Calculated properties

Calculations on a neutral Al monovacancy in lanthanum chromium aluminum oxide (La2CrAlO6) (space group R-3) (40-atom host supercell) with WC yield a net spin moment of the cell of 9 μB and a largest spin moment on one atom of 2.533 μB. Calculations on substitutional Au on the Ni site in zirconium nickel antimonide (Zr3Ni3Sb4) (space group I-43d) (sublattice concentration 1/12) with LDA+U yield a theoretical gap between filled and empty levels of 0.000 eV. Calculations on a sheet of Nb3S3SeTe2 with DFT (r2SCAN) (remark: doubtful) yield a work function of 5.23 eV. With PET-MAD-S 1.6 (machine-learned potential), we obtain for AlB2N2P (space group Imm2) a formation energy of -0.81 eV per atom.